DFT results

r²SCAN+D4 run on CdGaON in Pca21 finished: volumetric mass density = 6.61 g/cm^3, ΔE vs. competing phases = 42 meV/atom